DFT results

Within r2SCAN, orthorhombic niobium vanadium silicide (NbV2Si6) [C222, orthorhombic] (remark: without LO-TO splitting) is found to have a highest Γ-point phonon frequency of 436 1/cm. monoclinic Mg-Ag-Zn-Hg compound Mg2AgZn2Hg [C2/m, monoclinic] was studied in PBEsol, where its electronic DOS in a window of about ±0.2 eV centered on the Fermi energy equals 0.266 states/eV per atom. Within PET-OMAD-S (machine-learned potential), Ga5As4Sb [R3m] (at 3 GPa) (remark: without LO-TO splitting) is found to have a highest Γ-point phonon frequency of 273 1/cm. rhombohedral yttrium bismuth oxide (Y6BiO12) [R-3, rhombohedral] was studied in HSE06, where its atomic volume equals 13.8 Å3/atom.